half-Heusler HoPdBi / r2SCAN / ratio of absorption cross-section to particle volume for a small sphere suspended in water at wavelengths of 400 to 700 nm 10 μm²/μm³ / ratio of absorption cross-section to particle volume for a small sphere suspended in water at wavelengths of 700 to 1350 nm 2.3 μm²/μm³